Calculated properties

HSE06 (relaxed in HSE06) predicts that self-trapped holes (a peroxide at charge +2) in amorphous In-Zn oxide (In:Zn = 1:5) (on atoms within a few Å of an O site at the top of the valence band, originally bonded to Zn at 1.88 Å, Zn at 2.01 Å, Zn at 2.06 Å, Zn at 2.09 Å) (remark: a learned potential made the glass; not checked against measurements, and a related check on crystals missed; one site in one model) has an effective correlation energy U_eff of -0.56 eV.
DFT-r2SCAN gives an O vacancy near the interface of amorphous SiO2 on amorphous InGaZnO4 (model 2) (3.4 Å into the amorphous InGaZnO4 from interface 2, at a site bonded to 1 Ga + 1 In + 1 Zn) (remark: one site in one model; includes a wider rearrangement of the stack; a lower structure may be missing; the same calculation in HSE06 missed its lab check) a U_eff = E(q+1) + E(q−1) − 2E(q) at q = +1 of -0.25 eV.
HISS predicts that oxygen interstitial (O_i) in amorphous Ga-Zn oxide with Ga:Zn = 5:1 (at a site where it rests at charge 0 as a peroxide ion, with O bonded to Zn at 2.05 Å, Ga at 2.11 Å, Ga at 2.34 Å, and O bonded to Ga at 1.83 Å) (remark: a learned potential made the glass; not checked against measurements, and a related check on crystals missed; a single hole may be bound too weakly; one site in one model) has an effective correlation energy U_eff of -0.80 eV.
TASK gives near-interfacial C-site Si in the SiO2/4H-SiC(1-100) system (layer: amorphous SiO2, distance from interface 1: 0.2 Å, bonded atoms: 1 O + 3 Si) (remark: one site in one model; the same calculation in HSE06 missed its lab check) a U_eff = E(q+1) + E(q−1) − 2E(q) at q = 0 of 3.17 eV and a U_eff = E(q+1) + E(q−1) − 2E(q) at q = -1 of 0.38 eV.
HSE06 (relaxed in HSE06) predicts that N on O's site in amorphous In-Ga-Zn oxide (In:Ga:Zn = 1:4:1) (at an O site originally bonded to Ga at 1.81 Å, Ga at 1.93 Å, Ga at 1.94 Å) (remark: a learned potential made the glass; not checked against measurements, and a related check on crystals missed; one site in one model; includes a lasting rearrangement of the glass) has an effective correlation energy U_eff of -0.66 eV.
DFT-r2SCAN gives a Si dangling bond (backed by three Si, a centre of the Pb family) near the interface of Si(111)/SiO2 interface, model 2 (z = 1.1 Å into Si, with z = 0 at interface 2) (remark: one site in one model; the same calculation in HSE06 failed its lab check) a U_eff = E(q+1) + E(q−1) − 2E(q) at q = 0 of 0.86 eV.
DFT-r2SCAN predicts that nitrogen vacancy near the Al2O3/GaN(0001) interface (GaN (000-1) N-face against Al2O3, interface 2, 0.9 Å into GaN, site bonded to 1 Al + 3 Ga) (remark: one site in one model; not converged with the cell's size; the same calculation in HSE06 missed its lab check) has a U_eff = E(q+1) + E(q−1) − 2E(q) at q = +2 of -0.04 eV.
TASK gives interstitial H near the interface of HfO2 on Si(001) (0.6 Å into the Si from interface 1, the upper (001) face of Si against HfO2, bonded to 1 O at charge +1, bonded to 1 Hf + 1 Si at charge -1) (remark: one site in one model; its depth differs with its charge; the same calculation in HSE06 missed its lab check) a U_eff = E(q+1) + E(q−1) − 2E(q) at q = 0 of -1.77 eV.
HSE06 (relaxed in HSE06) gives interstitial O in amorphous InGaZnO4 (cooled at 270 K/ps) (at a site where it rests at charge 0 as a peroxide ion, with O bonded to Ga at 1.98 Å, Ga at 2.12 Å, and O bonded to In at 2.09 Å, In at 2.22 Å) (remark: a learned potential made the glass; not checked against measurements, and a related check on crystals missed; one site in one model; a lower form of another sort isn't counted) an effective correlation energy U_eff of -1.03 eV.
DFT-r2SCAN gives oxygen interstitial (O_i) in amorphous Ga-Zn oxide with Ga:Zn = 1:5 (at the position where it settles into a peroxide moiety at charge 0, one O bridging Zn atoms at 2.03 and 2.04 Å, the other bridging Zn atoms at 1.90 and 2.16 Å) (remark: a learned potential made the glass; not checked against measurements, and a related check on crystals missed; a single hole may be bound too weakly; one site in one model) an effective correlation energy U_eff of 0.19 eV.
DFT-r2SCAN gives an O vacancy near the interface of amorphous HfO2 on amorphous Al2O3 (0.5 Å into the amorphous HfO2 from interface 2, at a site bonded to 1 Al + 3 Hf) (remark: one site in one model; the same calculation in HSE06 missed its lab check) a U_eff = E(q+1) + E(q−1) − 2E(q) at q = 0 of 1.19 eV.
TASK gives an N vacancy near the interface of Si3N4 on the polar faces of Al0.25Ga0.75N (5.3 Å into amorphous Si3N4 from interface 2 (N face, (000-1), of Al0.25Ga0.75N), site bonded to 3 Si) (remark: one site in one model; includes a wider rearrangement of the stack; not converged with the cell's size; the same calculation in HSE06 missed its lab check) a U_eff = E(q+1) + E(q−1) − 2E(q) at q = +2 of -0.33 eV.
DFT-r2SCAN gives oxygen interstitial (O_i) in amorphous In-Ga oxide with In:Ga = 1:1 (peroxide configuration when the defect charge is 0, one O coordinated by two Ga (1.93, 1.94 Å), the other by Ga (1.98 Å) and In (2.15 Å)) (remark: a learned potential made the glass; not checked against measurements, and a related check on crystals missed; a single hole may be bound too weakly; one site in one model; includes a lasting rearrangement of the glass) an effective correlation energy U_eff of 0.26 eV.
HISS predicts that a near-interface O vacancy in a-Al2O3/β-Ga2O3(-201) (1.9 Å from interface 2 in a-Al2O3, coordinated by 3 Al) (remark: one site in one model; a lower structure may be missing; the same calculation in HSE06 missed its lab check) has a U_eff = E(q+1) + E(q−1) − 2E(q) at q = +1 of -1.18 eV.
DFT-HSE06 predicts that amorphous indium gallium zinc oxide (In:Ga:Zn = 2:1:1 in atomic ratio) with interstitial oxygen (peroxide configuration when the defect charge is 0, one O coordinated by Ga (2.01 Å) and In (2.18 Å), the other by three In (2.20, 2.21, 2.60 Å)) (remark: a learned potential made the glass; not checked against measurements, and a related check on crystals missed; a single hole may be bound too weakly; one site in one model) has an effective correlation energy U_eff of -0.51 eV.
HSE06 (relaxed in HSE06) gives nitrogen substituting for oxygen in amorphous indium gallium zinc oxide (In:Ga:Zn = 2:3:1) (O site, first coordination shell in the undefected structure: 2 Ga (1.84, 1.85 Å) + 1 In (2.16 Å)) (remark: a learned potential made the glass; not checked against measurements, and a related check on crystals missed; one site in one model) an effective correlation energy U_eff of 0.89 eV.